formula & space group & method & result \\
\hline
ScPt2Zn2Ga2 & R-3m & r2SCAN meta-GGA & Ga 4s orbital occupancy per atom 1.2; Ga 4s-band center vs. E_F (occupied states) -6.82 eV; Ga 4p orbital occupancy per atom 2.4; Ga 4p-band center vs. E_F (occupied states) -3.83 eV \\
Ca3Cu4Sn7 & C2/m & r2SCAN meta-GGA & Cu 3d orbital occupancy per atom 9.8; Cu 3d-band center vs. E_F (occupied states) -3.34 eV; Sn 5s orbital occupancy per atom 1.6; Sn 5s-band center vs. E_F (occupied states) -7.25 eV; Sn 5p orbital occupancy per atom 3.1; Sn 5p-band center vs. E_F (occupied states) -2.95 eV \\